Computed values

## low-density amorphous structure of InGaZnO4 at 4.75 grams per cubic centimetre, O atom (bonded to 1 In, 1 Ga and 2 Zn; 3.89 Å from the defect) at interstitial H (charge -1; as H on metal; nearest metals Ga at 1.6 Å, Ga at 3.3 Å, Zn at 3.5 Å, Zn at 3.5 Å and Ga at 3.6 Å)
r²SCAN results
remark: not checked against measurements; a learned potential made the glass; usually not the lowest form at this charge; includes a lasting rearrangement of the glass; without the cell's charged background, about 0.2 eV higher per unit of positive charge; with the core hole its sign may differ
O 1s XPS binding energy shift (initial-state approximation) referenced to the mean of all O sites in the defect-free film: 0.60 eV
initial-state contribution to the O 1s binding energy shift, referenced to the same atom with no defect present: -0.11 eV